calcium acetylide (P4<sub>2</sub>/mnm) by HSE06+BSE => ground-state direct-exciton binding energy 0.512 eV, refractive index n at 589 nm with electron-hole interaction 2.008; vs experimental value: CaC2 (phase not stated): refractive index 1.75 (at 589 nm, tetragonal form)
O<sub>6</sub>Sc<sub>2</sub>SrZr (P-3m1) by HSE06+BSE => ground-state direct-exciton binding energy 0.699 eV, E<sub>opt</sub> (first bright exciton) 4.152 eV, refractive index n at 589 nm with electron-hole interaction 2.052
AuBrCO (Pmmn) by HSE06+BSE => ground-state direct-exciton binding energy 1.735 eV, E<sub>opt</sub> (first bright exciton) 2.741 eV, refractive index n at 589 nm with electron-hole interaction 2.150
ferroelectric LiNbO3 (R3c), +2.4% uniaxial strain along [0001] by G0W0+BSE => ground-state direct-exciton binding energy 0.729 eV, E<sub>opt</sub> (first bright exciton) 5.098 eV, refractive index n at 589 nm with electron-hole interaction 2.272; vs experimental value: unstrained LiNbO3 (R3c): refractive index 2.29 (single crystal, at 633 nm, listed as n0)
calcium molybdenum oxide (I4<sub>1</sub>/amd) by HSE06+BSE => ground-state direct-exciton binding energy 2.067 eV, E<sub>opt</sub> (first bright exciton) 3.510 eV, refractive index n at 589 nm with electron-hole interaction 1.930; vs experimental value: CaMoO4 (powellite, tetragonal, I41/a): refractive index 1.974 (at 589 nm)
calcium metatantalate (C2/m) by HSE06+BSE => ground-state direct-exciton binding energy 1.056 eV, E<sub>opt</sub> (first bright exciton) 5.241 eV, refractive index n at 589 nm with electron-hole interaction 2.051
LiNa<sub>2</sub>O<sub>3</sub> (Cm) by G0W0+BSE => ground-state direct-exciton binding energy 2.645 eV, E<sub>opt</sub> (first bright exciton) 4.640 eV, refractive index n at 589 nm with electron-hole interaction 1.522
Na<sub>2</sub>O<sub>6</sub>TeTi (R3) by HSE06+BSE => ground-state direct-exciton binding energy 1.053 eV, E<sub>opt</sub> (first bright exciton) 3.577 eV, refractive index n at 589 nm with electron-hole interaction 2.038